Formula & Space group & Method & Remark & Energy relative to the composition-weighted average of YNi$_{5}$ and YCo$_{5}$ in their P6/mmm forms [meV per atom] \\
\hline
orthorhombic Ni$_{2}$Co$_{3}$Y & Cmmm & PBE & doubtful: it includes the strain energy of another functional's geometry & 29.80 \\